half-Heusler IrNbSn, -0.8% biaxial strain parallel to (001)
functional: MACE-MPA-0 (machine-learned potential)
ΔE vs. the undeformed cell: 1.770 meV atom⁻¹
direction-averaged in-plane stress σ_ip (positive for tension): -1.731 GPa

InAl2NP2 (I-4m2), -4.5% uniaxial strain along [001], other dimensions held
functional: DFT (r2SCAN)
ΔE vs. the undeformed cell: 14.15 meV atom⁻¹
uniaxial stress (tension positive): -5.607 GPa